Calculated properties

compound & symmetry & method & remark & ΔE$_{f}$ [eV/atom] \\
\hline
monoclinic Ca$_{2}$AgGe$_{2}$ & C2/m & r²SCAN & - & -0.61 \\
monoclinic GaSbSe & Cm & rev-vdW-DF2 & - & -0.33 \\
rhombohedral AgNi$_{3}$Cu$_{3}$Al & R3m & LDA & doubtful: it includes the strain energy of another functional's geometry & -0.05 \\
monoclinic C$_{2}$H$_{5}$F$_{6}$N$_{2}$Bi & P2$_{1}$/c & rVV10 & - & -1.04 \\